Simulation summary

orthorhombic Sr2Si (space group Pnma), holes | r2SCAN+SOC (remark: The undoped crystal's own electrons and holes change the coefficient by 10 μV/K or more up to 10¹⁸ per cm³ at 600 K and up to 10¹⁹ at 900 K, and the second set's often at heavier doping and lower temperature too. Those values, of which some even have their sign reversed, hang on the gap, and on giving electrons and holes the same relaxation time. r2SCAN usually makes a gap too narrow. HSE06 gives these bands a gap of 0.83 eV) | Seebeck coefficient at 600 K and a carrier concentration of 1e+18 cm⁻³: 578 μV/K | Seebeck coefficient at 600 K and a carrier concentration of 1e+19 cm⁻³: 452 μV/K | Seebeck coefficient at 600 K and a carrier concentration of 1e+20 cm⁻³: 261 μV/K | Seebeck coefficient at 600 K and a carrier concentration of 1e+21 cm⁻³: 103 μV/K
La5SrF17 (space group P1) | r²SCAN (remark: signs depend on the cell's orientation) | Pockels tensor component r11: 0.17 pm/V | Pockels tensor component r21: -0.16 pm/V | Pockels tensor component r52: -0.15 pm/V | Pockels tensor component r12: 0.14 pm/V | Pockels tensor component r53: 0.14 pm/V | Pockels tensor component r22: 0.06 pm/V
CrS2 (space group R3m) | r2SCAN+rVV10 | Cr-projected mean phonon frequency: 284 cm⁻¹ | S-projected mean phonon frequency: 287 cm⁻¹
PdLaSi (space group I41md) | r²SCAN | phonon energy ħω below which 50% of the resistivity ρ(77 K) arises: 11 meV
Zr3Hg (space group Pm-3n) | r²SCAN | critical temperature Tc (Coulomb pseudopotential μ* = 0.10): 0.16 K | critical temperature Tc (Coulomb pseudopotential μ* = 0.16): 0.00 K
Hf2Y2O5S2 (space group I4/mmm), holes | r2SCAN+SOC | Seebeck coefficient at 600 K and a carrier concentration of 1e+18 cm⁻³: 614 μV/K | Seebeck coefficient at 600 K and a carrier concentration of 1e+19 cm⁻³: 417 μV/K | Seebeck coefficient at 600 K and a carrier concentration of 1e+20 cm⁻³: 226 μV/K | Seebeck coefficient at 600 K and a carrier concentration of 1e+21 cm⁻³: 62 μV/K
GdMn3V4O12 (space group R-3) | HSE | ε∞: 7.25 | RI: 2.69 | birefringence Δn: 0.061 | reflectance in the transparent region below the gap: 0.210 | electronic polarizability αe: 33.3 Å³ per formula unit
InVP2O8 (space group C2/m), at a temperature of 300 K | r2SCAN+U | median MFP of heat-carrying phonons: 41 nm | κ-weighted median phonon speed: 3.5 km/s | median lifetime of heat-carrying phonons: 12 ps
Sr2GdMoO6 (space group P21/c) | r2SCAN+U | volume per atom: 14 A^3/atom
WYN3 (space group Ama2) | r²SCAN | spontaneous polarisation: 7.5 μC cm⁻² | switching energy barrier ΔE (upper limit): 20.0 meV/atom | upper bound on the polar well depth: 8.5 meV/atom | intrinsic coercive field Ec (upper bound): 100 MV/cm | energy of the nonpolar reference structure relative to the polar phase: 8.5 meV/atom
YOF (space group Pnma) | r²SCAN | electron–LO-phonon coupling constant αe: 6.63 | hole–LO-phonon Fröhlich coupling αh: 5.73 | mean polar LO phonon energy: 67 meV
YNaO2 (space group C2/c) | r²SCAN | phonon cutoff frequency: 601 cm⁻¹ | highest zone-centre LO frequency: 601 cm⁻¹ | average phonon frequency ⟨ω⟩: 287 cm⁻¹ | first-moment Debye temperature: 550 K | width of the largest phonon bandgap: 0 cm⁻¹ | ZPE: 53.3 meV/atom